TiCoGe (space group #189) (+3.6% biaxial strain in the (0001) plane) was studied in PBEsol, where its strain normal to the (0001) plane equals -4.418 %. Sc2InAlN4 (space group #160) (+0.75% biaxial strain in the (0001) plane) was studied in r2SCAN, where its strain normal to the (0001) plane equals -0.314 %. Within r2SCAN, CdHg2Zn2Se5 (space group R3m) (+2.4% biaxial strain in the (0001) plane) is found to have a strain normal to the (0001) plane of -1.843 %. Cd2Hg3Te5 (space group #160) (-1% biaxial strain in the (0001) plane) was studied in r2SCAN, where its strain normal to the (0001) plane equals 0.808 %. Sn3S2Se4 (space group #164) (+4.5% biaxial strain in the (0001) plane) was studied in HSE06+D3, where its strain normal to the (0001) plane equals -4.223 %. In3GaSe4 (space group #160) (-1.5% biaxial strain in the (0001) plane) was studied in r2SCAN+D3(BJ), where its strain normal to the (0001) plane equals 1.027 %. Pt5S3Se5Te2 (space group P3m1) (-1% biaxial strain in the (0001) plane) was studied in r2SCAN+D3(BJ), where its strain normal to the (0001) plane equals 1.905 %. PtNi3O6 (space group R3) (+2% biaxial strain in the (0001) plane) was studied in r2SCAN, where its strain normal to the (0001) plane equals -2.106 %. Within r2SCAN+D3(BJ), HfSSe (space group #156) (-1.6% biaxial strain in the (0001) plane) is found to have a strain normal to the (0001) plane of 0.666 %. Within HSE06, SrBiAsO6 (space group P312) (-2.4% biaxial strain in the (0001) plane) is found to have a strain normal to the (0001) plane of 2.154 %. SnGeSTe (space group #160) (+0.8% biaxial strain in the (0001) plane) was studied in PBEsol, where its strain normal to the (0001) plane equals -0.864 %. BaIrPdO6 (space group #149) (-2.4% biaxial strain in the (0001) plane) was studied in r2SCAN, where its strain normal to the (0001) plane equals 2.715 %. Ga2PbBr6 (space group #146) (-1.5% biaxial strain in the (0001) plane) was studied in HSE06+D3, where its strain normal to the (0001) plane equals 0.373 %. 4H-zinc sulfide (+3.6% biaxial strain in the (0001) plane) was studied in PBEsol, where its strain normal to the (0001) plane equals -2.165 %. Au2CrO2 (space group #164) (-1% biaxial strain in the (0001) plane) was studied in r2SCAN, where its strain normal to the (0001) plane equals 0.699 %. Within r2SCAN+D3(BJ), Ga2SeS (space group #160) (+1% biaxial strain in the (0001) plane) is found to have a strain normal to the (0001) plane of -0.586 %.